First-principles data

Formula  System  Method  Remark  Result
polar orthorhombic (Pca21) ZrO₂ with Ho on 18.8% of the cation sites and compensating vacancies on 4.69% of the O sites  zero stress, one Zr₂₆Ho₆O₆₁ special quasirandom structure (SQS)  r2SCAN+rVV10  the polar phase is strongly distorted; a more distorted form of the stress-free polar phase is lower  mean static permittivity (at fixed strain) 29.0; static permittivity along the long axis a (at fixed strain) 22.7; static permittivity along b (at fixed strain) 26.5; static permittivity along the polar axis c (at fixed strain) 37.9
polar orthorhombic (Pca21) Hf₀.₇₅Zr₀.₂₅O₂ with Ba on 6.25% of the cation sites and compensating vacancies on 3.12% of the O sites  zero stress, one Hf₂₃Zr₇Ba₂O₆₂ special quasirandom structure (SQS)  GGA-PBEsol  -  mean static permittivity (at fixed strain) 23.8; static permittivity along the long axis a (at fixed strain) 21.9; static permittivity along b (at fixed strain) 24.2; static permittivity along the polar axis c (at fixed strain) 25.2
Hf-substituted perovskite SrZrO₃ (6 Hf on Zr sites per 8 formula units)  monodomain at 0 K and constant strain, one unstressed quasi-random configuration, SG P21/m, pseudocubic lattice parameters a ≤ b ≤ c  r2SCAN+rVV10 with PBEsol's Born charges and ε∞  this method missed its lab check  mean static permittivity 29.0; static permittivity along a 29.9; static permittivity along b 28.4; static permittivity along c 28.7
monoclinic Hf₀.₅Zr₀.₅O₂, space group P21/c, with Sc on 9.38% and P on 9.38% of cation sites  zero stress, one Hf₁₃Zr₁₃Sc₃P₃O₆₄ special quasirandom structure (SQS)  LDA  -  mean static permittivity (at fixed strain) 17.5; lowest principal static permittivity (at fixed strain) 14.9; middle principal static permittivity (at fixed strain) 16.6; highest principal static permittivity (at fixed strain) 21.0